Computed values

* orthorhombic InLa₂ (space group Cmmm, orthorhombic): PET-OMat, harmonic, on a structure that the potential relaxed and DFT didn't lowest optical phonon at Γ (negative if imaginary) by a learned potential -22 cm⁻¹, highest phonon at Γ without the LO shift by a learned potential 106 cm⁻¹, lowest phonon among the waves that double the cell (negative if imaginary) by a learned potential -79 cm⁻¹, most imaginary phonon (negative, or 0 if there is none) by a learned potential -79 cm⁻¹, top of the phonon spectrum by a learned potential 106 cm⁻¹
* tetragonal RbClO₄ (space group I4₁/amd, tetragonal): a learned potential, harmonic, on a structure that the potential relaxed and DFT didn't lowest optical phonon at Γ (negative if imaginary) by a learned potential -40 cm⁻¹, highest phonon at Γ without the LO shift by a learned potential 1167 cm⁻¹, lowest phonon among the waves that double the cell (negative if imaginary) by a learned potential -42 cm⁻¹, most imaginary phonon (negative, or 0 if there is none) by a learned potential -42 cm⁻¹, top of the phonon spectrum by a learned potential 1207 cm⁻¹
* orthorhombic CeCl₂F₆ (space group Immm, orthorhombic): PET-OMat, harmonic (on a structure that the potential relaxed and DFT didn't) lowest optical phonon at Γ (negative if imaginary) by a learned potential -72 cm⁻¹, highest phonon at Γ without the LO shift by a learned potential 466 cm⁻¹, lowest phonon among the waves that double the cell (negative if imaginary) by a learned potential -88 cm⁻¹, most imaginary phonon (negative, or 0 if there is none) by a learned potential -88 cm⁻¹, top of the phonon spectrum by a learned potential 502 cm⁻¹
* tetragonal ZnBeGe₂Sb₄ (space group I4̄, tetragonal): PET-OMAD, harmonic (on a structure that the potential relaxed and DFT didn't) lowest optical phonon at Γ (negative if imaginary) by a learned potential 62 cm⁻¹, highest phonon at Γ without the LO shift by a learned potential 480 cm⁻¹, lowest phonon among the waves that double the cell (negative if imaginary) by a learned potential 45 cm⁻¹, most imaginary phonon (negative, or 0 if there is none) by a learned potential 0 cm⁻¹, top of the phonon spectrum by a learned potential 480 cm⁻¹, mean phonon frequency by a learned potential 178 cm⁻¹
* tetragonal Ga₂Zr₂Sc (space group P4/mbm, tetragonal): a learned potential, harmonic, on a structure that the potential relaxed and DFT didn't lowest optical phonon at Γ (negative if imaginary) by a learned potential 108 cm⁻¹, highest phonon at Γ without the LO shift by a learned potential 246 cm⁻¹, lowest phonon among the waves that double the cell (negative if imaginary) by a learned potential 48 cm⁻¹, most imaginary phonon (negative, or 0 if there is none) by a learned potential 0 cm⁻¹, top of the phonon spectrum by a learned potential 251 cm⁻¹, mean phonon frequency by a learned potential 161 cm⁻¹
* cubic GaNiSi (space group F4̄3m, cubic): a learned potential, harmonic, on a structure that the potential relaxed and DFT didn't lowest optical phonon at Γ (negative if imaginary) by a learned potential 222 cm⁻¹, highest phonon at Γ without the LO shift by a learned potential 284 cm⁻¹, lowest phonon among the waves that double the cell (negative if imaginary) by a learned potential 87 cm⁻¹, most imaginary phonon (negative, or 0 if there is none) by a learned potential 0 cm⁻¹, top of the phonon spectrum by a learned potential 315 cm⁻¹, mean phonon frequency by a learned potential 216 cm⁻¹
* KNaSO4 (space group Cmcm): a learned potential, harmonic, on a structure that the potential relaxed and DFT didn't lowest optical phonon at Γ (negative if imaginary) by a learned potential 60 cm⁻¹, highest phonon at Γ without the LO shift by a learned potential 1201 cm⁻¹, lowest phonon among the waves that double the cell (negative if imaginary) by a learned potential 22 cm⁻¹, most imaginary phonon (negative, or 0 if there is none) by a learned potential 0 cm⁻¹, top of the phonon spectrum by a learned potential 1222 cm⁻¹, mean phonon frequency by a learned potential 429 cm⁻¹
* BaPbCl4 (space group Pmc21): a learned potential, harmonic, on a structure that the potential relaxed and DFT didn't lowest optical phonon at Γ (negative if imaginary) by a learned potential 23 cm⁻¹, highest phonon at Γ without the LO shift by a learned potential 224 cm⁻¹, lowest phonon among the waves that double the cell (negative if imaginary) by a learned potential 11 cm⁻¹, most imaginary phonon (negative, or 0 if there is none) by a learned potential 0 cm⁻¹, top of the phonon spectrum by a learned potential 245 cm⁻¹, mean phonon frequency by a learned potential 122 cm⁻¹
* triclinic BaK₆P₈O₂₀ (space group P1̄, triclinic): a learned potential, harmonic, on a structure that the potential relaxed and DFT didn't lowest optical phonon at Γ (negative if imaginary) by a learned potential 39 cm⁻¹, highest phonon at Γ without the LO shift by a learned potential 1337 cm⁻¹, lowest phonon among the waves that double the cell (negative if imaginary) by a learned potential -23 cm⁻¹, most imaginary phonon (negative, or 0 if there is none) by a learned potential -23 cm⁻¹, top of the phonon spectrum by a learned potential 1340 cm⁻¹
* cubic TaAlBa₂O₆ (space group Fm3̄m, cubic): a learned potential, harmonic, on a structure that the potential relaxed and DFT didn't lowest optical phonon at Γ (negative if imaginary) by a learned potential 144 cm⁻¹, highest phonon at Γ without the LO shift by a learned potential 802 cm⁻¹, lowest phonon among the waves that double the cell (negative if imaginary) by a learned potential 94 cm⁻¹, most imaginary phonon (negative, or 0 if there is none) by a learned potential 0 cm⁻¹, top of the phonon spectrum by a learned potential 802 cm⁻¹, mean phonon frequency by a learned potential 342 cm⁻¹
* tetragonal Tl₂Cd₂Ba (space group I4/mmm, tetragonal), element: Ba: PET-MAD, harmonic (on a structure that the potential relaxed and DFT didn't) lowest optical phonon at Γ (negative if imaginary) by a learned potential 32 cm⁻¹, highest phonon at Γ without the LO shift by a learned potential 141 cm⁻¹, lowest phonon among the waves that double the cell (negative if imaginary) by a learned potential 9 cm⁻¹, top of the phonon spectrum by a learned potential 148 cm⁻¹, mean phonon frequency by a learned potential 67 cm⁻¹, ratio of the lowest phonon gap's upper edge to its lower (1 if there is no gap) by a learned potential 1.31
* rhombohedral Al₂Zr₃C₄ (space group R3̄m, rhombohedral): PET-MAD, harmonic, on a structure that the potential relaxed and DFT didn't lowest optical phonon at Γ (negative if imaginary) by a learned potential 126 cm⁻¹, highest phonon at Γ without the LO shift by a learned potential 669 cm⁻¹, lowest phonon among the waves that double the cell (negative if imaginary) by a learned potential 58 cm⁻¹, most imaginary phonon (negative, or 0 if there is none) by a learned potential 0 cm⁻¹, top of the phonon spectrum by a learned potential 692 cm⁻¹, mean phonon frequency by a learned potential 383 cm⁻¹
* monoclinic Re₂Bi₄O₁₃ (space group Pc, monoclinic): a learned potential, harmonic, on a structure that the potential relaxed and DFT didn't lowest optical phonon at Γ (negative if imaginary) by a learned potential 23 cm⁻¹, highest phonon at Γ without the LO shift by a learned potential 987 cm⁻¹, lowest phonon among the waves that double the cell (negative if imaginary) by a learned potential 15 cm⁻¹, most imaginary phonon (negative, or 0 if there is none) by a learned potential 0 cm⁻¹, top of the phonon spectrum by a learned potential 988 cm⁻¹, mean phonon frequency by a learned potential 333 cm⁻¹
* hexagonal RuMg₂Ge (space group P6₃/mmc, hexagonal): a learned potential, harmonic, on a structure that the potential relaxed and DFT didn't lowest optical phonon at Γ (negative if imaginary) by a learned potential 87 cm⁻¹, highest phonon at Γ without the LO shift by a learned potential 302 cm⁻¹, lowest phonon among the waves that double the cell (negative if imaginary) by a learned potential 50 cm⁻¹, top of the phonon spectrum by a learned potential 315 cm⁻¹
* tetragonal La₂AsN (space group I4̄2d, tetragonal): PET-OMat, harmonic (on a structure that the potential relaxed and DFT didn't) lowest optical phonon at Γ (negative if imaginary) by a learned potential 71 cm⁻¹, highest phonon at Γ without the LO shift by a learned potential 435 cm⁻¹, lowest phonon among the waves that double the cell (negative if imaginary) by a learned potential -42 cm⁻¹, most imaginary phonon (negative, or 0 if there is none) by a learned potential -42 cm⁻¹, top of the phonon spectrum by a learned potential 481 cm⁻¹
* tetragonal PdHf₂H₂ (space group I4/mmm, tetragonal), element: H: PET-MAD, harmonic (on a structure that the potential relaxed and DFT didn't) lowest optical phonon at Γ (negative if imaginary) by a learned potential 87 cm⁻¹, highest phonon at Γ without the LO shift by a learned potential 1111 cm⁻¹, lowest phonon among the waves that double the cell (negative if imaginary) by a learned potential 35 cm⁻¹, most imaginary phonon (negative, or 0 if there is none) by a learned potential 0 cm⁻¹, top of the phonon spectrum by a learned potential 1133 cm⁻¹, mean phonon frequency by a learned potential 477 cm⁻¹
* hexagonal IrLaSiH₂ (space group P6₃/mmc, hexagonal), element: H: PET-MAD, harmonic (on a structure that the potential relaxed and DFT didn't) lowest optical phonon at Γ (negative if imaginary) by a learned potential 70 cm⁻¹, highest phonon at Γ without the LO shift by a learned potential 1826 cm⁻¹, lowest phonon among the waves that double the cell (negative if imaginary) by a learned potential 40 cm⁻¹, most imaginary phonon (negative, or 0 if there is none) by a learned potential 0 cm⁻¹, top of the phonon spectrum by a learned potential 1829 cm⁻¹, mean phonon frequency by a learned potential 523 cm⁻¹
* Na2ZnGeS4 (space group I-4): a learned potential, harmonic, on a structure that the potential relaxed and DFT didn't lowest optical phonon at Γ (negative if imaginary) by a learned potential 88 cm⁻¹, highest phonon at Γ without the LO shift by a learned potential 411 cm⁻¹, lowest phonon among the waves that double the cell (negative if imaginary) by a learned potential -13 cm⁻¹, most imaginary phonon (negative, or 0 if there is none) by a learned potential -18 cm⁻¹, top of the phonon spectrum by a learned potential 445 cm⁻¹
* AlTi₂C MAX phase (space group P6₃/mmc, hexagonal): a learned potential, harmonic, on a structure that the potential relaxed and DFT didn't lowest optical phonon at Γ (negative if imaginary) by a learned potential 100 cm⁻¹, highest phonon at Γ without the LO shift by a learned potential 661 cm⁻¹, lowest phonon among the waves that double the cell (negative if imaginary) by a learned potential 64 cm⁻¹, most imaginary phonon (negative, or 0 if there is none) by a learned potential 0 cm⁻¹, top of the phonon spectrum by a learned potential 690 cm⁻¹, mean phonon frequency by a learned potential 354 cm⁻¹
* cubic RhMg₂H₆ (space group Fm3̄m, cubic): PET-MAD, harmonic (on a structure that the potential relaxed and DFT didn't) lowest optical phonon at Γ (negative if imaginary) by a learned potential 110 cm⁻¹, highest phonon at Γ without the LO shift by a learned potential 1770 cm⁻¹, lowest phonon among the waves that double the cell (negative if imaginary) by a learned potential -133 cm⁻¹, most imaginary phonon (negative, or 0 if there is none) by a learned potential -133 cm⁻¹, top of the phonon spectrum by a learned potential 1834 cm⁻¹
* Cs2GaIBr6 (space group I-42m): a learned potential, harmonic, on a structure that the potential relaxed and DFT didn't lowest optical phonon at Γ (negative if imaginary) by a learned potential 3 cm⁻¹, highest phonon at Γ without the LO shift by a learned potential 287 cm⁻¹, lowest phonon among the waves that double the cell (negative if imaginary) by a learned potential -16 cm⁻¹, most imaginary phonon (negative, or 0 if there is none) by a learned potential -16 cm⁻¹, top of the phonon spectrum by a learned potential 298 cm⁻¹
* monoclinic TeSeO₄ (space group P2₁, monoclinic): a learned potential, harmonic, on a structure that the potential relaxed and DFT didn't lowest optical phonon at Γ (negative if imaginary) by a learned potential 41 cm⁻¹, highest phonon at Γ without the LO shift by a learned potential 920 cm⁻¹, lowest phonon among the waves that double the cell (negative if imaginary) by a learned potential 18 cm⁻¹, most imaginary phonon (negative, or 0 if there is none) by a learned potential 0 cm⁻¹, top of the phonon spectrum by a learned potential 938 cm⁻¹, mean phonon frequency by a learned potential 348 cm⁻¹
* CsBa2Nb4N8 (space group I4/mmm): a learned potential, harmonic, on a structure that the potential relaxed and DFT didn't lowest optical phonon at Γ (negative if imaginary) by a learned potential 39 cm⁻¹, highest phonon at Γ without the LO shift by a learned potential 1017 cm⁻¹, lowest phonon among the waves that double the cell (negative if imaginary) by a learned potential 16 cm⁻¹, most imaginary phonon (negative, or 0 if there is none) by a learned potential 0 cm⁻¹, top of the phonon spectrum by a learned potential 1017 cm⁻¹, mean phonon frequency by a learned potential 326 cm⁻¹
* trigonal KSbF₆ (space group P312, trigonal): a learned potential, harmonic, on a structure that the potential relaxed and DFT didn't lowest optical phonon at Γ (negative if imaginary) by a learned potential 36 cm⁻¹, highest phonon at Γ without the LO shift by a learned potential 677 cm⁻¹, lowest phonon among the waves that double the cell (negative if imaginary) by a learned potential -8 cm⁻¹, top of the phonon spectrum by a learned potential 717 cm⁻¹
* Ca6BiAsN2 (space group P4/mmm): a learned potential, harmonic, on a structure that the potential relaxed and DFT didn't lowest optical phonon at Γ (negative if imaginary) by a learned potential 38 cm⁻¹, highest phonon at Γ without the LO shift by a learned potential 432 cm⁻¹, lowest phonon among the waves that double the cell (negative if imaginary) by a learned potential 4 cm⁻¹, most imaginary phonon (negative, or 0 if there is none) by a learned potential 0 cm⁻¹, top of the phonon spectrum by a learned potential 495 cm⁻¹, mean phonon frequency by a learned potential 212 cm⁻¹
* orthorhombic YBa₃Sb₂O₉ (space group Immm, orthorhombic): a learned potential, harmonic, on a structure that the potential relaxed and DFT didn't lowest optical phonon at Γ (negative if imaginary) by a learned potential -30 cm⁻¹, highest phonon at Γ without the LO shift by a learned potential 771 cm⁻¹, lowest phonon among the waves that double the cell (negative if imaginary) by a learned potential -79 cm⁻¹, most imaginary phonon (negative, or 0 if there is none) by a learned potential -79 cm⁻¹, top of the phonon spectrum by a learned potential 773 cm⁻¹
* hexagonal Be₂Ir₃Lu (space group P6/mmm, hexagonal): a learned potential, harmonic, on a structure that the potential relaxed and DFT didn't lowest optical phonon at Γ (negative if imaginary) by a learned potential 55 cm⁻¹, highest phonon at Γ without the LO shift by a learned potential 674 cm⁻¹, lowest phonon among the waves that double the cell (negative if imaginary) by a learned potential -63 cm⁻¹, most imaginary phonon (negative, or 0 if there is none) by a learned potential -63 cm⁻¹, top of the phonon spectrum by a learned potential 702 cm⁻¹
* orthorhombic MoTiHf (space group Imma, orthorhombic): a learned potential, harmonic, on a structure that the potential relaxed and DFT didn't lowest optical phonon at Γ (negative if imaginary) by a learned potential 114 cm⁻¹, highest phonon at Γ without the LO shift by a learned potential 333 cm⁻¹, lowest phonon among the waves that double the cell (negative if imaginary) by a learned potential 61 cm⁻¹, most imaginary phonon (negative, or 0 if there is none) by a learned potential 0 cm⁻¹, top of the phonon spectrum by a learned potential 333 cm⁻¹, mean phonon frequency by a learned potential 151 cm⁻¹
* monoclinic VRbTeO₆ (space group C2, monoclinic): a learned potential, harmonic, on a structure that the potential relaxed and DFT didn't lowest optical phonon at Γ (negative if imaginary) by a learned potential 42 cm⁻¹, highest phonon at Γ without the LO shift by a learned potential 981 cm⁻¹, lowest phonon among the waves that double the cell (negative if imaginary) by a learned potential 35 cm⁻¹, most imaginary phonon (negative, or 0 if there is none) by a learned potential 0 cm⁻¹, top of the phonon spectrum by a learned potential 989 cm⁻¹, mean phonon frequency by a learned potential 383 cm⁻¹
* rhombohedral AlBiF₆ (space group R3̄, rhombohedral): a learned potential, harmonic, on a structure that the potential relaxed and DFT didn't lowest optical phonon at Γ (negative if imaginary) by a learned potential 127 cm⁻¹, highest phonon at Γ without the LO shift by a learned potential 614 cm⁻¹, lowest phonon among the waves that double the cell (negative if imaginary) by a learned potential -41 cm⁻¹, most imaginary phonon (negative, or 0 if there is none) by a learned potential -41 cm⁻¹, top of the phonon spectrum by a learned potential 707 cm⁻¹
* orthorhombic SnLaH (space group Cmcm, orthorhombic), element: Sn: a learned potential, harmonic, on a structure that the potential relaxed and DFT didn't lowest optical phonon at Γ (negative if imaginary) by a learned potential 62 cm⁻¹, highest phonon at Γ without the LO shift by a learned potential 857 cm⁻¹, lowest phonon among the waves that double the cell (negative if imaginary) by a learned potential 44 cm⁻¹, most imaginary phonon (negative, or 0 if there is none) by a learned potential 0 cm⁻¹, top of the phonon spectrum by a learned potential 893 cm⁻¹, mean phonon frequency by a learned potential 336 cm⁻¹
* Pt3Bi2 (space group R-3m): PET-MAD, harmonic (on a structure that the potential relaxed and DFT didn't) lowest optical phonon at Γ (negative if imaginary) by a learned potential 55 cm⁻¹, highest phonon at Γ without the LO shift by a learned potential 137 cm⁻¹, lowest phonon among the waves that double the cell (negative if imaginary) by a learned potential 32 cm⁻¹, most imaginary phonon (negative, or 0 if there is none) by a learned potential 0 cm⁻¹, top of the phonon spectrum by a learned potential 154 cm⁻¹, mean phonon frequency by a learned potential 89 cm⁻¹